DFT results

With HSE06 ΔSCF on r2SCAN+rVV10 geometries, we obtain for a surface Hf atom (bonded to 7 O; 1.2 Å below the adsorbate-free surface's top heavy atom) beside reacted F2 (split into 2 × F (on Hf)) on bare, unpassivated (001) surface of the monoclinic polymorph of HfO₂ (adsorption density 0.95 nm⁻²) (remark: its lab check passed, but had no case like this; the surface is metastable, as it has a lower form; its calibration, in a metal, may not carry over; other products may be lower; less sure for a transition metal in a compound) a core-level Hf 4f7/2 binding energy (from the vacuum level of the adsorbate-free surface, calibrated to one measured line) of 21.98 eV.